Computed values

Q: What does Stillinger-Weber (force field) give for 4H-ZnSe (P63mc) (started as P63mc (form 2))?
A: The ΔE relative to P63mc (form 1) is 0.000 meV atom⁻¹.